DFT results

With HSE06-D3(BJ)//r²SCAN+rVV10, we obtain for the reaction O-WF5* + glycol → O-WF4(OCH2CH2OH)* + HF (co-reactant's ligand exchange; following O-H* + WF6 → O-WF5* + HF; the grafted W is bonded to one O of the surface) on α-cristobalite SiO2(101) with 4.9 single silanols per nm² (1.63 nm² cell) a theoretical thin-slab band gap including surface states before the reaction of 4.51 eV, a slab HOMO energy vs. vacuum before reaction of -9.41 eV, an energy of the slab's lowest unoccupied state relative to the vacuum level before reaction of -4.90 eV, a theoretical band gap of the thin slab at the transition state (surface states included) of 4.78 eV, a theoretical post-reaction bandgap of the thin slab with surface states included and any volatile product desorbed of 4.89 eV and a slab HOMO energy vs. vacuum after reaction (any gas-phase product removed) of -8.74 eV. Calculations on the reaction N-Ti(NH2)(NMe2)2* + NH3 → N-Ti(NH2)2(NMe2)* + HNMe2 (co-reactant's ligand exchange; following N-H* + Ti(NMe2)4 → N-Ti(NMe2)3* + HNMe2 and then N-Ti(NMe2)3* + NH3 → N-Ti(NH2)(NMe2)2* + HNMe2; the grafted Ti is bonded to one NH of the surface) on β-Si3N4(0001) with 6.0 NH2 and 6.0 NH per nm² (1.50 nm² cell) with HSE06-D3(BJ)//r²SCAN+rVV10 yield a theoretical thin-slab band gap including surface states before the reaction of 4.11 eV, a slab HOMO energy vs. vacuum before reaction of -4.99 eV, an energy of the slab's lowest unoccupied state relative to the vacuum level before reaction of -0.87 eV, a theoretical band gap of the thin slab at the transition state (surface states included) of 3.54 eV, a theoretical post-reaction bandgap of the thin slab with surface states included and any volatile product desorbed of 3.93 eV and a slab HOMO energy vs. vacuum after reaction (any gas-phase product removed) of -4.86 eV. With HSE06-D3(BJ)//r²SCAN+rVV10, we obtain for the etch step (*Ge)Ge(OH)3 + HCl(g) → *GeH + GeCl(OH)3(g) (HCl breaking the last Ge-Ge back bond) on Ge(111) with a monolayer of H (one on each outermost Ge atom) (1.25 nm² surface cell) (remark: its k-points omit Γ, so the gap may be too wide) a theoretical band gap of the thin slab before the reaction step, including surface states of 1.82 eV, a slab HOMO energy vs. vacuum before the reaction step of -5.00 eV, a slab LUMO energy vs. vacuum before the reaction step of -3.18 eV, a theoretical thin-slab band gap including surface states at the transition state of 1.82 eV, a theoretical E_g (thin slab with surface states, after the step, any gaseous product desorbed) of 1.82 eV and a slab HOMO energy vs. vacuum after reaction, with any gas-phase product removed of -4.87 eV. Calculations on the reaction O-H* + MgCp2 → O-Mg(C5H5)* + CpH (first ligand exchange) on hydroxylated monoclinic HfO2(-111), with 2.3 terminal OH and 2.3 bridging OH per nm² (1.31 nm² cell) with HSE06-D3(BJ)//r²SCAN+rVV10 (remark: other bonds change too) yield a theoretical band gap of the thin slab at the transition state (surface states included) of 4.43 eV. With HSE06-D3(BJ)//r²SCAN+rVV10, we obtain for the etch step (*Si)3CH + HCl(g) → (*Si)3CCl + H2(g) (HCl replacing H) on 4H-SiC(0001̄) surface with each topmost C atom terminated by one H atom (0.98 nm² surface cell) (remark: on the hexagonally stacked one of this polytype's two terraces) a theoretical band gap of the thin slab before the reaction step, including surface states of 3.52 eV, a slab HOMO energy vs. vacuum before the reaction step of -4.45 eV, a slab LUMO energy vs. vacuum before the reaction step of -0.93 eV, a theoretical thin-slab band gap including surface states at the transition state of 1.08 eV, a theoretical E_g (thin slab with surface states, after the step, any gaseous product desorbed) of 3.46 eV and a slab HOMO energy vs. vacuum after reaction, with any gas-phase product removed of -4.94 eV. Calculations on the etch step (*Si)2(*SiI)SiI + Cl2(g) → (*Si)2SiICl + *SiICl (Cl2 breaking the Si-Si dimer bond) on Si(100)-(2×1), with one I on each dimer atom (1.18 nm² cell) with HSE06-D3(BJ)//r²SCAN+rVV10 (remark: includes the strain of a crowded layer; its k-points omit Γ, so the gap may be too wide) yield a theoretical band gap of the thin slab before the reaction step, including surface states of 1.85 eV, a slab HOMO energy vs. vacuum before the reaction step of -5.86 eV, a slab LUMO energy vs. vacuum before the reaction step of -4.02 eV and a theoretical HOMO–LUMO gap of the thin slab with the reaction products adsorbed, including surface states of 1.80 eV. Calculations on the reaction CH2CH(CH3)2* → H* + CH2C(CH3)2(g) (β-hydride elimination; the group's β H atom goes to a surface Ge atom that is two bonds from its site) at the two atoms of one dimer (Ge-CH2CH(CH3)2 and Ge-H) on otherwise clean Si(001)-2×1 with a top layer of Ge (2.36 nm² supercell) with HSE06-D3(BJ)//r²SCAN+rVV10 (remark: a state with two lone dangling bonds may have a lower, spin-polarized form; its k-points omit Γ, so the gap may be too wide) yield a theoretical post-reaction bandgap of the thin slab with surface states included and any volatile product desorbed of 1.18 eV, a slab HOMO energy vs. vacuum after reaction (any gas-phase product removed) of -5.35 eV and a slab LUMO energy relative to vacuum after the reaction step (any gaseous product removed) of -4.18 eV. With HSE06-D3(BJ)//r²SCAN+rVV10, we obtain for the etch step *GaF + *NH + HF(g) + H2O(g) → *GaF-F + *NH-H + H2O(g) (HF splitting its H-F bond over GaF and NH, with H2O as the proton's relay) on (101̄0) face of GaN with one F adsorbed on each topmost Ga site and one H on each topmost N site (0.99 nm² surface cell) a theoretical band gap of the thin slab before the reaction step, including surface states of 3.86 eV, a slab HOMO energy vs. vacuum before the reaction step of -8.71 eV, a slab LUMO energy vs. vacuum before the reaction step of -4.86 eV, a theoretical E_g (thin slab with surface states, after the step, any gaseous product desorbed) of 3.86 eV, a slab HOMO energy vs. vacuum after reaction, with any gas-phase product removed of -9.00 eV and a lowest unoccupied energy level of the slab relative to vacuum after the reaction step and removal of any gaseous product of -5.13 eV. Calculations on the etch step (*NH)2(*O)Si(OH) + HCl(g) → (*NH)2SiCl(OH) + *OH (HCl breaking the Si-O back bond) on a-Si₂N₂O with coverages of 1.7 nm⁻² for NH₂, 3.4 nm⁻² for OH and 3.4 nm⁻² for NH (Si site with initial bond lengths Si-O 1.62, 1.66 Å and Si-N 1.70, 1.73 Å, breaking the 1.66 Å bond, 1.18 nm² cell) with HSE06-D3(BJ)//r²SCAN+rVV10 (remark: one patch of a glass that a learned potential made; one site of one small amorphous model; the saddle covers only a later part of the step; the surface is metastable, as it has a lower form) yield a theoretical thin-slab band gap including surface states at the transition state of 5.16 eV.